First-principles data

[r²SCAN-D4/SMD//B3LYP-D4] the aqueous reaction HF + GeH(OH)(GeH3)2 → H2O + GeHF(GeH3)2, undissociated molecules at 1 mol/L in pure water, no explicit solvent (remark: checked against only a few measurements; the continuum hydrates HF too weakly): reaction free energy at 25 °C = -32.9 kJ/mol
[r²SCAN-D4/SMD//B3LYP-D4] solution-phase reaction H3PO4 + Ge(OH)3(SGeH3) → P(O)(OH)2(OGe(OH)3) + SH(GeH3) (solvent: water), 1 M undissociated species in pure water, implicit solvent only (remark: checked against only a few measurements): reaction free energy at 25 °C = 9.9 kJ/mol
[PBE0-D3(BJ)/SMD//B3LYP-D4] aqueous reaction HOOCCOOH + Sn(OH)3(OIn(OH)2(H2O)) → In(OH)2(OC(O)(C(O)(OH)))(H2O) + Sn(OH)4, 1 M undissociated species in pure water, implicit solvent only (remark: checked against only a few measurements): reaction free energy at 25 °C = -43.2 kJ/mol
[DLPNO-CCSD(T)/CBS//B3LYP-D4 plus ωB97M-V/SMD solvation] aqueous reaction with reactants CH3C(O)OOH and SiH(OH)(GeH3)2 and products CH3COOH and SiH(OH)(GeH3)(OGeH3), 1 M undissociated species in pure water, implicit solvent only (remark: checked against only a few measurements): reaction free energy at 25 °C = -462.4 kJ/mol
[PBE0-D3(BJ)/SMD//B3LYP-D4] the aqueous reaction H2O + Si(OH)3(N(SiH3)2) → Si(OH)4 + SiH3(NHSiH3), undissociated molecules at 1 mol/L in pure water, no explicit solvent (remark: checked against only a few measurements): reaction free energy at 25 °C = -37.3 kJ/mol
[DLPNO-CCSD(T)/CBS//B3LYP-D4 plus ωB97M-V/SMD solvation] the aqueous reaction H2O2 + SiH2(OH)(GeH3) → H2O + SiH2(OH)(OGeH3), undissociated molecules at 1 mol/L in pure water, no explicit solvent (remark: checked against only a few measurements): reaction free energy at 25 °C = -468.3 kJ/mol
[PBE0-D3(BJ)/SMD//B3LYP-D4] aqueous H2O + Hf(NH2)3(NHHf(NH2)3) reaction that gives Hf(NH2)4 + Hf(OH)(NH2)3, 1 M undissociated species in pure water, implicit solvent only (remark: checked against only a few measurements): reaction free energy at 25 °C = -56.2 kJ/mol
[LC-ωPBE-D3(BJ)/SMD//B3LYP-D4] aqueous reaction with reactants HCl and InCl2(NH2)(H2O) and products NH3 and InCl3(H2O), 1 M undissociated species in pure water, implicit solvent only (remark: checked against only a few measurements): reaction free energy at 25 °C = -31.1 kJ/mol
[r²SCAN-D4/SMD//B3LYP-D4] aqueous reaction with reactants HF and Si(OH)3(SiH3) and products SiF(OH)3 and SiH4, 1 M undissociated species in pure water, implicit solvent only (remark: checked against only a few measurements; the continuum hydrates HF too weakly): reaction free energy at 25 °C = -160.7 kJ/mol
[ωB97M-V/C-PCM//B3LYP-D4] aqueous reaction with reactants Br2 and InCl2(NH2)(H2O) and products NH2Br and InBrCl2(H2O), 1 M undissociated species in pure water, implicit solvent only (remark: checked against only a few measurements): reaction free energy at 25 °C = 0.0 kJ/mol
[ωB97M-V/SMD//B3LYP-D4] HCl + Ga(OH)2(OGaF2(H2O))(H2O) → GaF2Cl(H2O) + Ga(OH)3(H2O) in aqueous solution, 1 M undissociated species in pure water, implicit solvent only (remark: checked against only a few measurements): reaction free energy at 25 °C = -22.8 kJ/mol, Eel(products) − Eel(reactants) = -12.0 kJ/mol
[ωB97M-V/SMD//B3LYP-D4] forward reaction of the aqueous equilibrium SiF3(OSi(OSiH3)3) + H2O ⇌ SiF3(OH) + Si(OH)(OSiH3)3, 1 M undissociated species in pure water, implicit solvent only (remark: checked against only a few measurements): reaction free energy at 25 °C = -4.7 kJ/mol, Eel(products) − Eel(reactants) = 16.9 kJ/mol